Computed values

1. shorted MIM capacitor with a wurtzite Al0.86B0.14N(0001) dielectric and Rh(111) electrodes, 8 cation planes thick, ordered alloy with zigzag chains of the rarer cation, fcc Rh strained to fit the film, abrupt single-domain model, at the interface that the polarization points toward: r2SCAN+rVV10 (remark: not checked against measurements) vertical distance between the outermost film cations and the electrode's surface plane 2.36 angstrom, vertical buckling in the electrode's terminating layer at the interface 0.24 angstrom, net Bader charge on the half of the electrode adjacent to the interface -6.10 e/nm², average atoms-in-molecules (AIM) charge q(N) of the film's outermost nitrogen -2.32 e, max. height of film N above the film's terminating cation layer -0.08 angstrom
2. zero-bias junction of w-Al0.67Sc0.33N(0001) with Ti-terminated TiN(111) on both sides, 8 cation planes thick, ordered alloy with zigzag chains of the rarer cation, rock-salt TiN strained to fit the film, abrupt single-domain model, with Nb in place of the metal of the electrode's first plane at its top interface, polarized away from the top interface, at the interface that the polarization points toward: r2SCAN+rVV10 (remark: not checked against measurements; the electrode is strained by up to 5.6%) vertical distance between the outermost film cations and the electrode's surface plane 2.59 angstrom, vertical buckling in the electrode's terminating layer at the interface 0.24 angstrom, net Bader charge on the half of the electrode adjacent to the interface -0.06 e/nm², average atoms-in-molecules (AIM) charge q(N) of the film's outermost nitrogen -2.23 e, max. height of film N above the film's terminating cation layer -0.52 angstrom
3. a shorted capacitor of polar (Pca21) ZrO2 (111) between Au(111) electrodes, 6 cation planes thick, fcc Au strained to fit the film, abrupt single-domain model, polarization counted from cubic fluorite, at the interface that the polarization points toward: r2SCAN+rVV10 (remark: not checked against measurements; the electrode is strained by up to 6.8%; an electrode reconstructed) vertical distance between the outermost film cations and the electrode's surface plane 3.22 angstrom, vertical buckling in the electrode's terminating layer at the interface 1.10 angstrom, net Bader charge on the half of the electrode adjacent to the interface -1.20 e/nm², average atoms-in-molecules (AIM) charge q(O) of the film's outermost oxygen -1.30 e, max. height of film O above the film's terminating cation layer 0.83 angstrom
4. IrO2(100)(O-terminated)/Hf0.5Zr0.5O2(001)/IrO2(100)(O-terminated) supercell in short circuit, with Hf0.5Zr0.5O2 in the monoclinic P21/c phase, 8 cation planes thick, ordered alloy, clamped to the polar phase's lattice, twofold axis a along the polar phase's long axis, rutile IrO2 strained to fit the film, abrupt single-domain model, at the narrower of its two interfaces: r2SCAN+rVV10 (remark: not checked against measurements; the film reconstructed here) vertical distance between the outermost film cations and the electrode's surface plane 1.79 angstrom, vertical buckling in the electrode's terminating layer at the interface 0.50 angstrom, net Bader charge on the half of the electrode adjacent to the interface -1.18 e/nm², average atoms-in-molecules (AIM) charge q(O) of the film's outermost oxygen -1.16 e, max. height of film O above the film's terminating cation layer 1.17 angstrom
5. shorted MIM capacitor with a wurtzite AlN(0001) dielectric and Pd(001) electrodes, 8 cation planes thick, fcc Pd strained to fit the film, abrupt single-domain model, at the interface that the polarization points away from: r2SCAN+rVV10 (remark: not checked against measurements) vertical distance between the outermost film cations and the electrode's surface plane 2.52 angstrom, vertical buckling in the electrode's terminating layer at the interface 0.08 angstrom, net Bader charge on the half of the electrode adjacent to the interface 1.64 e/nm², average atoms-in-molecules (AIM) charge q(N) of the film's outermost nitrogen -1.99 e, max. height of film N above the film's terminating cation layer 0.59 angstrom
6. SrIrO3(001)/wz-Al0.67Sc0.33N(0001)/SrIrO3(001) heterostructure in short circuit with IrO2 electrode termination at both interfaces, 8 cation planes thick, ordered alloy with zigzag chains of the rarer cation, cubic perovskite SrIrO3 strained to fit the film, single domain, polarity named as it started, at the interface that the polarization points away from: r2SCAN+rVV10 (remark: not checked against measurements; the electrode is strained by up to 5.1%; the film didn't stay uniform, so its phase and any polarization are only the starting ones; an electrode reconstructed; an interface reacted; the film reconstructed here) vertical distance between the outermost film cations and the electrode's surface plane 2.19 angstrom, vertical buckling in the electrode's terminating layer at the interface 2.95 angstrom, net Bader charge on the half of the electrode adjacent to the interface -3.50 e/nm², average atoms-in-molecules (AIM) charge q(N) of the film's outermost nitrogen -1.50 e, max. height of film N above the film's terminating cation layer 2.72 angstrom
7. a shorted capacitor of wurtzite Ga0.67Sc0.33N (0001) between Si-ended NiSi2(111) electrodes, 8 cation planes thick, ordered alloy with zigzag chains of the rarer cation, fluorite-type NiSi2 strained to fit the film, abrupt single-domain model, at the interface that the polarization points away from: r2SCAN+rVV10 (remark: not checked against measurements) vertical distance between the outermost film cations and the electrode's surface plane 2.43 angstrom, vertical buckling in the electrode's terminating layer at the interface 0.13 angstrom, net Bader charge on the half of the electrode adjacent to the interface 5.11 e/nm², average atoms-in-molecules (AIM) charge q(N) of the film's outermost nitrogen -1.83 e, max. height of film N above the film's terminating cation layer 0.77 angstrom
8. Pca2_1 Hf0.5Zr0.5O2(111) ferroelectric capacitor with Pt(111) electrodes under short-circuit boundary conditions, 6 cation planes thick, ordered alloy, fcc Pt strained to fit the film, abrupt single-domain model, polarization counted from cubic fluorite, with 1/2 H added for each outermost cation at its top interface, polarized away from the top interface, at the interface that the polarization points toward: r2SCAN+rVV10 (remark: not checked against measurements) vertical distance between the outermost film cations and the electrode's surface plane 2.73 angstrom, vertical buckling in the electrode's terminating layer at the interface 0.35 angstrom, net Bader charge on the half of the electrode adjacent to the interface -1.74 e/nm², average atoms-in-molecules (AIM) charge q(O) of the film's outermost oxygen -1.23 e, max. height of film O above the film's terminating cation layer 0.81 angstrom
9. wurtzite AlN(0001) capacitor with shorted TaC(110) electrodes, 8 cation planes thick, rock-salt TaC strained to fit the film, abrupt single-domain model, at the interface that the polarization points away from: r2SCAN+rVV10 (remark: not checked against measurements; an electrode reconstructed) vertical distance between the outermost film cations and the electrode's surface plane 2.55 angstrom, vertical buckling in the electrode's terminating layer at the interface 0.86 angstrom, net Bader charge on the half of the electrode adjacent to the interface 3.77 e/nm², average atoms-in-molecules (AIM) charge q(N) of the film's outermost nitrogen -2.15 e, max. height of film N above the film's terminating cation layer 0.82 angstrom
10. MFM capacitor at V = 0 (film: Pca21 Hf0.5Zr0.5O2 (001), both electrodes: TiN (111) with Ti termination), 8 cation planes thick, ordered alloy, at +1% biaxial strain, rock-salt TiN strained to fit the film, abrupt single-domain model, polarization counted from cubic fluorite, at the interface that the polarization points toward: r2SCAN+rVV10 (remark: not checked against measurements; the film reconstructed here) vertical distance between the outermost film cations and the electrode's surface plane 2.62 angstrom, vertical buckling in the electrode's terminating layer at the interface 0.17 angstrom, net Bader charge on the half of the electrode adjacent to the interface 5.35 e/nm², average atoms-in-molecules (AIM) charge q(O) of the film's outermost oxygen -1.40 e, max. height of film O above the film's terminating cation layer 1.51 angstrom
11. shorted capacitor of polar (Pca21) Hf0.5Zr0.5O2 (001) on Ti-ended TiN(111) and under Mo(110), 8 cation planes thick, ordered alloy, rock-salt TiN and bcc Mo strained to fit the film, abrupt single-domain model, polarization counted from cubic fluorite, polarized away from the top interface, at the interface that the polarization points away from: r2SCAN+rVV10 (remark: not checked against measurements; the film became distorted at an interface) vertical distance between the outermost film cations and the electrode's surface plane 2.75 angstrom, vertical buckling in the electrode's terminating layer at the interface 0.29 angstrom, net Bader charge on the half of the electrode adjacent to the interface 2.87 e/nm², average atoms-in-molecules (AIM) charge q(O) of the film's outermost oxygen -1.25 e, max. height of film O above the film's terminating cation layer 1.45 angstrom
12. wurtzite Zn0.67Mg0.33O(0001) sandwiched between short-circuited Zr(0001) electrodes, 8 cation planes thick, ordered alloy with zigzag chains of the rarer cation, hcp Zr strained to fit the film, single domain, at the interface that the polarization points away from: r2SCAN+rVV10 (remark: not checked against measurements; an interface reacted) vertical distance between the outermost film cations and the electrode's surface plane 2.29 angstrom, vertical buckling in the electrode's terminating layer at the interface 0.02 angstrom, net Bader charge on the half of the electrode adjacent to the interface 16.34 e/nm², average atoms-in-molecules (AIM) charge q(O) of the film's outermost oxygen -1.49 e, max. height of film O above the film's terminating cation layer 3.60 angstrom